Relaxed structures from a DFT study of S on O's site in HfZrO4 (Pc)

They can include metastable forms and reference structures, such as a clean host or a free molecule. Learned potentials proposed many of the starting structures, and made any amorphous part.

A periodic cell (Hf24O95SZr24, charge +6), relaxed in HSE06:
144
Lattice="-5.2731 -10.1022 5.0861 -5.25 5.0511 -10.1482 5.2808 -5.0511 -10.1641" pbc="T T T"
Zr -0.1 -1.101 -17.816
O -1.356 -4.854 -16.506
O -1.432 0.092 -16.29
O -0.411 -2.147 -15.695
Hf 0.253 -4.253 -15.327
Hf -2.45 -6.242 -15.227
Hf -2.588 -1.225 -15.109
S 0.655 -1.567 -14.724
O -3.817 -5.18 -13.983
O -1.141 -4.897 -13.962
O -0.088 -0.416 -14.047
O -3.578 -0.022 -13.859
O 0.627 -2.695 -13.662
O -4.46 -2.72 -13.593
O -4.523 -7.869 -13.473
O -1.907 -7.214 -13.431
O -1.845 -2.132 -13.276
Zr -5.407 -6.182 -12.759
Zr -2.76 -8.854 -12.686
Zr 2.626 -3.925 -12.663
Zr -2.791 -3.836 -12.683
Zr -0.123 -6.253 -12.64
Zr -2.798 1.356 -12.452
Zr -0.137 -1.447 -12.038
O -1.354 -9.887 -11.47
O -1.425 0.044 -11.451
O -4.038 -5.201 -11.446
O 1.295 -5.213 -11.378
O 3.849 -4.873 -11.37
O -1.364 -4.788 -11.411
O -4.05 -10.211 -11.301
O -4.085 -0.112 -11.327
O 1.582 -2.65 -11.165
O -6.054 -7.246 -11.084
O -3.389 -7.817 -10.932
O -0.732 -7.213 -10.891
O -3.433 -2.813 -10.937
O -6.005 -2.197 -10.853
O -3.431 2.255 -10.76
O -0.858 -2.267 -10.443
Hf -2.207 -11.35 -10.277
Hf -5.072 -8.652 -10.165
Hf -2.438 -6.148 -10.178
Hf 0.158 -8.908 -10.146
Hf 2.816 -6.261 -10.091
Hf -5.112 -3.908 -10.143
Hf -5.174 1.194 -10.064
Hf 0.225 -3.983 -10.025
Hf -2.623 -1.188 -10.023
O -1.33 -9.937 -8.921
O -3.838 -5.255 -8.89
O -6.457 -4.994 -8.883
O -6.548 0.16 -8.863
O -1.259 0.2 -8.911
O 1.455 -5.237 -8.807
O -1.211 -4.836 -8.847
O 4.081 -4.846 -8.836
O -3.924 -0.142 -8.824
O -6.937 -7.562 -8.61
O -1.986 -12.294 -8.427
O -4.365 -8.031 -8.367
O -1.86 -7.159 -8.436
O -4.552 -2.893 -8.371
O -7.205 -2.23 -8.366
O 0.713 -7.924 -8.346
O 3.389 -7.224 -8.257
O 0.761 -2.895 -8.312
O -2.027 -2.116 -8.168
O -4.582 2.206 -8.237
Zr 2.443 -8.949 -7.662
Zr -5.469 -1.256 -7.658
Zr -0.174 -11.312 -7.647
Zr -5.383 -6.27 -7.608
Zr -0.143 -6.207 -7.589
Zr -8.064 -3.883 -7.587
Zr -2.791 -3.887 -7.553
Zr -0.176 -1.2 -7.638
Zr -2.755 1.185 -7.616
Zr 2.522 -3.835 -7.518
Zr -2.55 -8.618 -7.315
O 1.233 -10.305 -6.363
O -4.006 -10.158 -6.444
O -6.662 -4.911 -6.36
O -3.964 -0.38 -6.357
O -1.363 -9.991 -6.33
O -4.059 -5.255 -6.329
O -9.312 -5.224 -6.283
O -1.381 -4.89 -6.295
O -1.365 0.18 -6.331
O 1.185 -5.3 -6.213
O -6.155 -7.376 -5.957
O -0.905 -7.436 -6.005
O -0.859 -12.403 -5.918
O 1.972 -7.923 -5.825
O 1.914 -2.862 -5.812
O -8.642 -2.848 -5.799
O -5.995 -2.186 -5.807
O -0.672 -2.202 -5.772
O -3.333 2.063 -5.775
O -3.442 -7.789 -5.707
O -3.314 -2.933 -5.725
Hf 0.174 -13.94 -5.064
Hf -2.468 -11.281 -5.093
Hf 0.206 -8.949 -5.105
Hf -5.075 -3.851 -5.069
Hf -2.376 -1.245 -5.082
Hf -5.122 -8.892 -5.045
Hf -7.72 -6.165 -5.019
Hf -2.415 -6.154 -4.983
Hf 0.233 -3.846 -5
O -3.879 -10.292 -3.867
O -1.216 -9.91 -3.854
O -3.805 -5.198 -3.783
O -6.454 -4.864 -3.831
O -1.095 -4.907 -3.758
O -3.799 -0.127 -3.776
O -1.176 0.165 -3.775
O -9.106 -5.209 -3.735
O -1.931 -12.319 -3.384
O -4.573 -7.911 -3.298
O -1.891 -7.244 -3.26
O -4.557 -2.846 -3.252
O -7.185 -7.208 -3.242
O 0.771 -2.807 -3.205
O -1.895 -2.192 -3.247
Zr -2.806 -8.917 -2.553
Zr -5.365 -6.195 -2.573
Zr -2.783 -3.839 -2.481
Zr -0.158 -1.18 -2.484
Zr -0.138 -6.252 -2.426
O -4.025 -10.33 -1.288
O -1.414 -9.905 -1.285
O -4.062 -5.222 -1.25
O -1.45 -4.866 -1.226
O -3.373 -7.938 -0.755
O -5.929 -7.287 -0.78
O -3.384 -2.851 -0.684
O -0.765 -2.176 -0.677
Hf -2.466 -11.271 -0.033
Hf -5.053 -8.998 -0.003
Hf -2.52 -6.246 -0.01
O -3.812 -10.316 1.282
O -3.928 -5.259 1.258
O -4.595 -7.948 1.802

A periodic cell (Hf24O95SZr24, charge +5, net moment 1 μB), relaxed in HSE06:
144
Lattice="-5.2731 -10.1022 5.0861 -5.25 5.0511 -10.1482 5.2808 -5.0511 -10.1641" pbc="T T T"
Zr -0.134 -1.17 -17.735
O -1.403 -4.91 -16.511
O -1.422 0.149 -16.294
O -0.731 -2.303 -15.925
Hf 0.167 -4.119 -15.352
Hf -2.458 -6.26 -15.222
Hf -2.509 -1.278 -15.151
S 0.778 -1.429 -14.635
O -3.826 -5.193 -13.982
O -1.158 -4.88 -13.971
O -0.173 -0.364 -14.019
O -3.54 -0.037 -13.885
O 0.639 -2.663 -13.662
O -4.479 -2.755 -13.565
O -4.522 -7.87 -13.466
O -1.902 -7.215 -13.425
O -1.852 -2.153 -13.265
Zr -5.407 -6.182 -12.757
Zr -2.769 -8.863 -12.681
Zr -0.119 -6.235 -12.665
Zr 2.616 -3.925 -12.678
Zr -2.797 -3.847 -12.681
Zr -2.798 1.33 -12.484
Zr -0.143 -1.45 -12.045
O -1.333 -9.878 -11.473
O -4.039 -5.201 -11.441
O 1.293 -5.216 -11.388
O 3.851 -4.87 -11.371
O -1.36 -4.789 -11.413
O -1.429 0.044 -11.437
O -4.044 -10.179 -11.288
O -4.082 -0.123 -11.337
O 1.591 -2.652 -11.163
O -6.043 -7.219 -11.07
O -3.384 -7.806 -10.93
O -0.718 -7.206 -10.899
O -3.423 -2.821 -10.921
O -5.995 -2.199 -10.857
O -3.421 2.245 -10.784
O -0.853 -2.27 -10.445
Hf -2.152 -11.334 -10.268
Hf 0.174 -8.897 -10.151
Hf -5.08 -8.645 -10.166
Hf -2.429 -6.152 -10.179
Hf 2.827 -6.261 -10.104
Hf -5.108 -3.906 -10.137
Hf -5.164 1.19 -10.075
Hf 0.227 -3.987 -10.031
Hf -2.616 -1.187 -10.023
O -1.292 -9.94 -8.911
O -3.828 -5.254 -8.886
O -6.448 -4.997 -8.878
O -6.528 0.153 -8.862
O -1.252 0.197 -8.897
O 1.46 -5.238 -8.824
O 4.089 -4.881 -8.814
O -1.201 -4.841 -8.846
O -3.913 -0.15 -8.827
O -6.932 -7.561 -8.61
O -1.923 -12.326 -8.43
O -4.357 -8.021 -8.362
O 0.713 -7.923 -8.359
O -1.853 -7.167 -8.441
O -4.552 -2.895 -8.364
O -7.194 -2.24 -8.369
O 3.369 -7.251 -8.317
O 0.758 -2.896 -8.316
O -4.569 2.201 -8.277
O -2.024 -2.119 -8.17
Zr 2.447 -8.953 -7.652
Zr -0.158 -11.326 -7.629
Zr -5.379 -6.277 -7.6
Zr -0.129 -6.215 -7.59
Zr -8.054 -3.885 -7.579
Zr -2.788 -3.886 -7.555
Zr -5.459 -1.249 -7.639
Zr -0.179 -1.211 -7.624
Zr -2.765 1.194 -7.604
Zr 2.527 -3.852 -7.522
Zr -2.552 -8.62 -7.315
O 1.218 -10.318 -6.352
O -4.012 -10.16 -6.441
O -6.665 -4.926 -6.355
O -1.374 -9.999 -6.326
O -4.051 -5.252 -6.326
O -9.317 -5.236 -6.278
O -1.375 -4.891 -6.296
O -4.01 -0.301 -6.348
O -1.382 0.184 -6.32
O 1.208 -5.293 -6.242
O -0.919 -7.441 -6.012
O -0.842 -12.403 -5.891
O -6.134 -7.372 -5.944
O 1.883 -7.917 -5.849
O -8.647 -2.864 -5.795
O 1.914 -2.846 -5.824
O -6.008 -2.215 -5.813
O -0.685 -2.201 -5.764
O -3.335 2.148 -5.798
O -3.44 -7.791 -5.707
O -3.329 -2.905 -5.747
Hf -2.468 -11.292 -5.087
Hf 0.192 -8.957 -5.103
Hf -5.074 -3.853 -5.07
Hf -2.41 -1.215 -5.077
Hf 0.171 -13.97 -5.04
Hf -5.124 -8.899 -5.041
Hf -7.73 -6.176 -5.01
Hf -2.409 -6.156 -4.987
Hf 0.251 -3.853 -5.015
O -3.876 -10.297 -3.861
O -1.229 -9.916 -3.845
O -3.792 -5.191 -3.784
O -6.446 -4.866 -3.831
O -1.079 -4.911 -3.766
O -3.813 -0.074 -3.792
O -1.169 0.16 -3.775
O -9.096 -5.216 -3.718
O -1.926 -12.329 -3.379
O -4.561 -7.909 -3.301
O -1.89 -7.244 -3.265
O -4.549 -2.833 -3.266
O -1.909 -2.181 -3.253
O -7.17 -7.212 -3.246
O 0.77 -2.817 -3.22
Zr -2.805 -8.919 -2.552
Zr -5.352 -6.193 -2.582
Zr -2.771 -3.834 -2.481
Zr -0.154 -1.186 -2.492
Zr -0.129 -6.26 -2.435
O -4.03 -10.324 -1.283
O -1.415 -9.899 -1.282
O -4.051 -5.224 -1.25
O -1.445 -4.873 -1.231
O -3.358 -7.942 -0.75
O -5.895 -7.291 -0.791
O -3.38 -2.85 -0.7
O -0.766 -2.194 -0.712
Hf -2.461 -11.267 -0.032
Hf -5.047 -8.998 0.004
Hf -2.507 -6.249 -0.006
O -3.803 -10.319 1.288
O -3.905 -5.256 1.264
O -4.571 -7.95 1.8

A periodic cell (Hf24O95SZr24, charge +4), relaxed in HSE06:
144
Lattice="-5.2731 -10.1022 5.0861 -5.25 5.0511 -10.1482 5.2808 -5.0511 -10.1641" pbc="T T T"
Zr -0.109 -1.2 -17.696
O -1.415 -4.907 -16.518
O -1.384 0.184 -16.314
O -0.734 -2.289 -16.015
Hf 0.175 -3.986 -15.372
Hf -2.454 -6.24 -15.24
Hf -2.4 -1.297 -15.166
O -0.108 -0.427 -14.093
O -3.826 -5.205 -13.989
O -1.151 -4.835 -13.986
S 1.266 -1.222 -13.87
O -3.477 -0.03 -13.918
O 0.73 -2.711 -13.661
O -4.53 -7.877 -13.461
O -4.488 -2.784 -13.544
O -1.895 -7.188 -13.445
O -1.837 -2.161 -13.277
Zr -2.758 -8.864 -12.729
Zr -5.407 -6.198 -12.742
Zr -0.119 -6.212 -12.694
Zr -2.791 -3.862 -12.699
Zr 2.593 -3.935 -12.68
Zr -2.812 1.325 -12.496
Zr -0.208 -1.404 -12.03
O -1.304 -9.854 -11.533
O -4.027 -5.208 -11.446
O 1.287 -5.208 -11.403
O 3.848 -4.873 -11.371
O -1.364 -4.794 -11.42
O -1.496 0.046 -11.41
O -3.958 -10.219 -11.341
O -4.106 -0.127 -11.347
O 1.601 -2.639 -11.139
O -3.348 -7.826 -10.957
O -6.001 -7.227 -11.016
O -0.706 -7.194 -10.901
O -3.424 -2.821 -10.938
O -6.006 -2.213 -10.861
O -3.433 2.252 -10.799
Hf -2.21 -11.34 -10.439
O -0.868 -2.283 -10.428
Hf 0.158 -8.901 -10.155
Hf -5.021 -8.736 -10.224
Hf -2.423 -6.166 -10.187
Hf 2.834 -6.262 -10.109
Hf -5.098 -3.91 -10.141
Hf -5.173 1.192 -10.092
Hf 0.228 -3.98 -10.043
Hf -2.633 -1.208 -10.004
O -1.322 -9.967 -8.97
O -3.829 -5.26 -8.892
O -6.441 -4.97 -8.882
O -1.2 -4.846 -8.852
O -6.527 0.156 -8.867
O -1.249 0.183 -8.879
O 1.459 -5.24 -8.843
O 4.098 -4.896 -8.812
O -3.92 -0.15 -8.834
O -1.95 -12.363 -8.518
O -6.991 -7.481 -8.54
O -4.377 -8.06 -8.387
O 0.695 -7.926 -8.354
O 3.359 -7.263 -8.354
O -1.868 -7.17 -8.43
O -4.539 -2.874 -8.388
O -7.2 -2.224 -8.358
O 0.759 -2.9 -8.315
O -4.561 2.204 -8.328
O -2.021 -2.119 -8.155
Zr -0.204 -11.307 -7.664
Zr 2.449 -8.94 -7.644
Zr -5.392 -6.279 -7.612
Zr -0.123 -6.214 -7.593
Zr -8.062 -3.871 -7.578
Zr -2.79 -3.889 -7.562
Zr -5.458 -1.229 -7.629
Zr -0.164 -1.218 -7.597
Zr -2.773 1.189 -7.62
Zr 2.533 -3.871 -7.535
Zr -2.601 -8.6 -7.296
O 1.183 -10.311 -6.365
O -6.675 -4.927 -6.375
O -4.028 -0.255 -6.351
O -4.093 -10.097 -6.256
O -1.427 -9.999 -6.349
O 1.238 -5.294 -6.269
O -9.333 -5.224 -6.29
O -4.057 -5.226 -6.338
O -1.365 -4.883 -6.3
O -1.39 0.188 -6.315
O -0.916 -7.435 -6.002
O -0.866 -12.395 -5.915
O -6.124 -7.359 -5.933
O -3.358 2.189 -5.892
O 1.886 -7.914 -5.827
O -8.651 -2.857 -5.787
O -3.332 -2.884 -5.766
O 1.932 -2.842 -5.833
O -6.011 -2.218 -5.829
O -0.677 -2.203 -5.752
O -3.457 -7.734 -5.715
Hf -2.497 -11.281 -5.066
Hf 0.187 -8.956 -5.103
Hf -5.069 -3.838 -5.083
Hf -2.422 -1.199 -5.082
Hf 0.153 -13.965 -5.049
Hf -5.148 -8.864 -4.974
Hf -7.736 -6.173 -5.03
Hf -2.391 -6.143 -4.984
Hf 0.278 -3.865 -5.027
O -6.437 -4.86 -3.865
O -3.861 -10.293 -3.773
O -1.221 -9.922 -3.846
O -9.082 -5.202 -3.756
O -3.772 -5.17 -3.79
O -1.044 -4.923 -3.771
O -3.807 -0.08 -3.804
O -1.17 0.16 -3.775
O -1.918 -12.333 -3.368
O -4.529 -7.891 -3.273
O -7.155 -7.207 -3.261
O -1.889 -7.247 -3.27
O -4.552 -2.826 -3.274
O -1.918 -2.175 -3.265
O 0.753 -2.827 -3.233
Zr -5.33 -6.167 -2.603
Zr -2.792 -8.921 -2.522
Zr -2.766 -3.814 -2.47
Zr -0.153 -1.184 -2.507
Zr -0.13 -6.281 -2.432
O -1.406 -9.918 -1.279
O -4.047 -5.223 -1.251
O -4.035 -10.316 -1.246
O -1.456 -4.883 -1.237
O -5.879 -7.285 -0.836
O -0.781 -2.211 -0.751
O -3.346 -7.946 -0.724
O -3.387 -2.848 -0.704
Hf -2.454 -11.272 -0.014
Hf -5.061 -8.977 0.008
Hf -2.511 -6.242 0.004
O -3.803 -10.307 1.297
O -3.911 -5.244 1.262
O -4.589 -7.93 1.8

A periodic cell (Hf24O95SZr24, charge +5, net moment 1 μB), relaxed in HSE06:
144
Lattice="-5.2731 -10.1022 5.0861 -5.25 5.0511 -10.1482 5.2808 -5.0511 -10.1641" pbc="T T T"
Zr -0.256 -1.298 -17.788
O -1.368 -4.822 -16.493
O -1.46 0.171 -16.422
O -0.703 -2.146 -15.954
Hf -2.403 -6.187 -15.262
Hf 0.205 -3.856 -15.227
Hf -2.504 -1.272 -15.166
O -3.824 -5.243 -13.989
O -1.156 -4.874 -13.97
O -3.847 -0.209 -13.902
O -1.274 0.01 -13.768
O -1.867 -7.181 -13.477
O 0.79 -2.783 -13.474
O -4.554 -2.887 -13.438
O -1.92 -2.307 -13.439
O -4.477 -7.942 -13.343
Zr -2.604 -8.894 -12.926
Zr -5.389 -6.193 -12.759
Zr -0.096 -6.221 -12.699
Zr -2.793 -3.939 -12.686
Zr 2.505 -3.905 -12.661
Zr -0.262 -1.353 -12.527
Zr -2.914 1.11 -12.495
O -1.588 -10.037 -11.497
O -3.94 -5.303 -11.416
O 1.262 -5.237 -11.405
O 3.869 -4.854 -11.384
O -1.321 -4.822 -11.407
O -4.106 -0.2 -11.354
O -1.485 0.115 -11.304
O -0.773 -7.271 -10.937
O -5.883 -6.966 -10.925
O -3.342 -2.886 -10.892
O 1.889 -2.833 -10.901
O -3.192 -8.05 -10.835
O -5.96 -2.171 -10.834
O -0.739 -2.218 -10.774
O -3.412 2.186 -10.823
S -4.052 -9.222 -10.526
Hf 2.806 -6.228 -10.172
Hf -5.056 -3.868 -10.156
Hf -2.129 -11.532 -10.114
Hf 0.191 -8.89 -10.129
Hf -2.357 -6.081 -10.11
Hf 0.233 -3.894 -10.114
Hf -2.521 -1.221 -10.053
Hf -5.165 1.16 -10.109
Hf -6.347 -8.491 -9.829
O -3.609 -10.078 -9.37
O -1.114 -9.991 -8.906
O -3.812 -5.223 -8.87
O 1.438 -5.243 -8.874
O -6.456 -4.887 -8.894
O -1.187 -4.868 -8.875
O -6.483 0.167 -8.859
O -1.208 0.184 -8.851
O 4.049 -4.873 -8.847
O -3.849 -0.17 -8.849
O -4.664 -7.958 -8.481
O 0.72 -7.906 -8.361
O -7.208 -7.316 -8.429
O -1.919 -7.231 -8.397
O 3.348 -7.248 -8.368
O -4.534 -2.854 -8.36
O -1.844 -12.332 -8.304
O 0.742 -2.879 -8.291
O -7.181 -2.18 -8.309
O -1.916 -2.177 -8.286
O -4.584 2.159 -8.33
Zr -0.08 -11.291 -7.58
Zr 2.471 -8.963 -7.633
Zr -5.386 -6.227 -7.593
Zr -0.123 -6.227 -7.562
Zr -2.788 -3.859 -7.578
Zr 2.485 -3.878 -7.639
Zr -5.399 -1.173 -7.597
Zr -0.172 -1.183 -7.622
Zr -2.773 1.186 -7.623
Zr -2.733 -8.821 -7.522
Zr -8.031 -3.834 -7.535
O -4.076 -10.243 -6.549
O -1.414 -9.926 -6.363
O -6.665 -4.908 -6.356
O 1.256 -10.284 -6.342
O -9.314 -5.237 -6.251
O -4.041 -5.228 -6.337
O 1.204 -5.184 -6.304
O -1.409 -4.866 -6.328
O -4.016 -0.136 -6.306
O -1.391 0.195 -6.31
O -3.404 -7.866 -5.87
O -6.051 -7.303 -5.88
O -3.394 2.345 -5.891
O -0.682 -12.29 -5.756
O 1.877 -7.905 -5.849
O -0.77 -7.278 -5.846
O -3.326 -2.842 -5.798
O -5.98 -2.186 -5.825
O -0.63 -2.172 -5.764
O -8.589 -2.882 -5.708
O 2.202 -2.887 -5.639
Hf -2.434 -11.293 -5.085
Hf -5.14 -8.964 -5.109
Hf 0.169 -8.921 -5.082
Hf -7.733 -6.257 -5.066
Hf -2.455 -6.189 -5.069
Hf -5.051 -3.835 -5.102
Hf 0.172 -13.971 -5.012
Hf 0.176 -3.868 -5.003
Hf -2.423 -1.168 -5.05
O -3.862 -10.291 -3.901
O -1.23 -9.91 -3.856
O -6.452 -4.861 -3.876
O -3.839 -5.221 -3.811
O -1.207 -4.868 -3.808
O -3.814 -0.143 -3.795
O -1.181 0.174 -3.775
O -9.104 -5.289 -3.642
O -4.55 -7.908 -3.355
O -1.901 -12.29 -3.279
O -7.163 -7.246 -3.304
O -1.93 -7.224 -3.298
O -4.568 -2.858 -3.292
O 0.687 -2.889 -3.2
O -1.934 -2.172 -3.245
Zr -2.804 -8.893 -2.613
Zr -5.387 -6.241 -2.601
Zr -0.193 -6.269 -2.514
Zr -2.807 -3.86 -2.514
Zr -0.167 -1.194 -2.482
O -4.011 -10.303 -1.299
O -1.368 -9.779 -1.333
O -4.137 -5.215 -1.261
O -1.477 -4.888 -1.251
O -5.869 -7.334 -0.795
O -3.333 -7.954 -0.742
O -3.387 -2.841 -0.727
O -0.76 -2.196 -0.702
Hf -2.485 -11.012 -0.061
Hf -5.044 -8.995 0.04
Hf -2.478 -6.271 0.016
O -3.822 -10.269 1.305
O -3.824 -5.233 1.273
O -4.536 -7.913 1.809

A periodic cell (Hf24O95SZr24, charge +3, net moment 1 μB), relaxed in HSE06:
144
Lattice="-5.2731 -10.1022 5.0861 -5.25 5.0511 -10.1482 5.2808 -5.0511 -10.1641" pbc="T T T"
Zr -0.236 -1.261 -17.78
O -1.376 -4.823 -16.502
O -1.445 0.189 -16.406
O -0.696 -2.133 -15.942
Hf -2.411 -6.185 -15.266
Hf 0.197 -3.851 -15.221
Hf -2.514 -1.241 -15.192
O -3.813 -5.225 -13.992
O -1.163 -4.879 -13.98
O -3.897 -0.223 -13.927
O -1.397 0.039 -13.778
O -1.853 -7.188 -13.494
O -4.477 -7.904 -13.421
O -4.558 -2.889 -13.43
O 0.728 -2.908 -13.394
O -1.907 -2.284 -13.449
Zr -2.608 -8.891 -12.922
Zr -5.396 -6.197 -12.769
Zr -0.097 -6.208 -12.7
Zr -2.781 -3.908 -12.685
Zr 2.505 -3.894 -12.668
Zr -0.18 -1.276 -12.616
Zr -2.908 1.108 -12.564
O -1.405 -9.954 -11.496
O -3.982 -5.299 -11.414
O 1.258 -5.239 -11.406
O 3.868 -4.864 -11.388
O -1.354 -4.845 -11.416
O -4.073 -0.203 -11.377
O -1.444 0.16 -11.333
O -3.181 -8.036 -10.995
O -5.986 -7.019 -10.979
O -0.724 -7.238 -10.912
O -3.339 -2.882 -10.88
O 1.917 -2.851 -10.885
O -3.389 2.191 -10.853
O -5.964 -2.173 -10.845
O -0.714 -2.204 -10.833
S -3.944 -9.405 -10.713
Hf 0.194 -8.909 -10.173
Hf 2.805 -6.223 -10.161
Hf -5.066 -3.873 -10.16
Hf -2.265 -11.372 -10.081
Hf -2.383 -6.147 -10.123
Hf 0.219 -3.877 -10.134
Hf -2.472 -1.2 -10.098
Hf -5.131 1.165 -10.121
Hf -6.042 -8.529 -9.773
O -1.168 -9.93 -8.903
O -3.815 -5.228 -8.874
O 1.441 -5.23 -8.875
O -6.46 -4.9 -8.894
O -1.196 -4.889 -8.898
O -3.834 -0.169 -8.863
O -6.481 0.182 -8.87
O -3.789 -10.476 -8.813
O 4.061 -4.866 -8.846
O -1.206 0.184 -8.849
O -7.133 -7.354 -8.475
O -4.609 -7.931 -8.392
O 0.72 -7.912 -8.37
O -1.936 -7.259 -8.386
O -1.842 -12.343 -8.337
O 3.353 -7.23 -8.343
O -4.548 -2.865 -8.35
O 0.724 -2.874 -8.306
O -7.181 -2.171 -8.319
O -1.91 -2.182 -8.322
O -4.58 2.173 -8.335
Zr -0.12 -11.284 -7.593
Zr 2.459 -8.954 -7.639
Zr -2.803 -8.916 -7.597
Zr -5.389 -6.192 -7.566
Zr -0.143 -6.244 -7.592
Zr -2.781 -3.856 -7.6
Zr 2.483 -3.859 -7.612
Zr -8.037 -3.834 -7.557
Zr -5.398 -1.17 -7.605
Zr -0.163 -1.175 -7.612
Zr -2.781 1.201 -7.606
O 1.242 -10.285 -6.354
O -1.424 -9.925 -6.368
O -6.668 -4.891 -6.354
O -4.071 -10.278 -6.344
O -9.309 -5.232 -6.263
O -4.037 -5.212 -6.334
O 1.203 -5.214 -6.323
O -1.414 -4.867 -6.347
O -4.028 -0.129 -6.314
O -1.406 0.209 -6.308
O -3.404 2.352 -5.867
O -0.698 -12.284 -5.781
O -3.386 -7.887 -5.849
O 1.891 -7.918 -5.844
O -6.029 -7.267 -5.848
O -0.736 -7.25 -5.819
O -3.329 -2.833 -5.808
O -5.972 -2.177 -5.827
O -0.664 -2.175 -5.782
O -8.585 -2.875 -5.734
O 2.078 -2.885 -5.69
Hf -2.463 -11.272 -5.079
Hf -5.122 -8.939 -5.071
Hf 0.167 -8.919 -5.088
Hf -7.73 -6.252 -5.065
Hf -2.459 -6.215 -5.084
Hf -5.049 -3.828 -5.09
Hf -2.424 -1.165 -5.053
Hf 0.171 -13.958 -5.033
Hf 0.179 -3.869 -5.044
O -1.223 -9.907 -3.853
O -6.444 -4.873 -3.877
O -3.85 -10.287 -3.812
O -3.837 -5.223 -3.816
O -1.22 -4.858 -3.817
O -3.81 -0.169 -3.803
O -1.179 0.169 -3.777
O -9.101 -5.282 -3.675
O -1.911 -12.288 -3.29
O -4.559 -7.911 -3.302
O -7.172 -7.234 -3.285
O -1.937 -7.22 -3.289
O -4.559 -2.864 -3.278
O -1.922 -2.173 -3.251
O 0.701 -2.878 -3.227
Zr -2.805 -8.89 -2.57
Zr -5.391 -6.228 -2.557
Zr -0.194 -6.259 -2.534
Zr -2.785 -3.868 -2.532
Zr -0.16 -1.187 -2.488
O -4.04 -10.283 -1.257
O -1.396 -9.794 -1.309
O -4.054 -5.232 -1.265
O -1.433 -4.872 -1.259
O -3.353 -7.925 -0.723
O -5.931 -7.272 -0.732
O -3.364 -2.851 -0.722
O -0.745 -2.191 -0.695
Hf -2.51 -11.092 -0.054
Hf -5.079 -8.936 0.046
Hf -2.465 -6.247 0.006
O -3.825 -10.276 1.315
O -3.848 -5.238 1.264
O -4.542 -7.915 1.832
